Simulation summary

According to LDA, trigonal Cd2 Se2 Sn1 Te1 (P3m1) (P = 3 GPa) has a DOS within ~0.2 eV of EF of 0.137 states/eV per atom.
According to rev-vdW-DF2, hexagonal Ga1 Pt2 (P6̄2m) has a DOS within ~0.2 eV of EF of 0.509 states/eV per atom.
According to PBE, orthorhombic Hf1 N3 Ti1 Zr1 (Imm2) ((001) plane strained biaxially by -1%) has a DOS within ~0.2 eV of EF of 0.390 states/eV per atom, a strain-induced change in total energy of 3.738 meV/atom and an average in-plane stress (tensile positive) of -5.240 GPa.
According to PBE, trigonal Mo1 N2 W1 (P3̄m1) ((0001) plane strained biaxially by +1%) has a DOS within ~0.2 eV of EF of 0.450 states/eV per atom, a mean carrier speed at the Fermi energy of 7.108 10⁵ m/s, a strain-induced change in total energy of 3.921 meV/atom and an average in-plane stress (tensile positive) of 6.206 GPa.
At the GFN1-xTB (tight binding) level, a free-standing 2D crystal of Mo2 Nb1 Se8 Ta1 shows a DOS within ~0.2 eV of EF of 0.650 states/eV per atom.
At the LDA (VWN) level, trigonal Ag2 Al1 Co1 (P3m1) (P = 10 GPa) shows a DOS within ~0.2 eV of EF of 0.620 states/eV per atom, a mean carrier speed at the Fermi energy of 4.175 10⁵ m/s, a spin polarisation of the electronic states near the Fermi level of -18.52 % and a max. atomic spin moment ms of 0.692 Bohr magnetons.
At the optB88-vdW level, L12 Ni₃Fe (Pm3̄m) shows a DOS within ~0.2 eV of EF of 0.761 states/eV per atom, a mean carrier speed at the Fermi energy of 2.892 10⁵ m/s, a spin polarisation of the electronic states near the Fermi level of -59.94 % and a max. atomic spin moment ms of 2.917 Bohr magnetons. When it is measured, the ordered moment is 3 μB (for Fe, ordered alloy, approximate value, neutron scattering).
According to PBEsol, Hf6CN3 (Pm) (+1.5% biaxial strain in the (100) plane) has a DOS within ~0.2 eV of EF of 0.524 states/eV per atom, a strain-induced change in total energy of 9.240 meV/atom and an average in-plane stress (tensile positive) of 7.059 GPa.